compound & system & theory & remark & log10(θ) at adsorption-desorption equilibrium for the intact molecule, 250 °C, reactions ignored \\
\hline
methylated amorphous SiO₂ with 2.8 Si-CH₃/nm² and 1.4 OH/nm² (model of SiOCH) & HfI4 adsorbed, 1.45 nm² periodic slab, gas held at 10 Pa & transition-state theory on ωB97M-V//r2SCAN+rVV10 & not checked against measurements; one patch of a glass that a learned potential made; the slab may have a lower form & -3.8 \\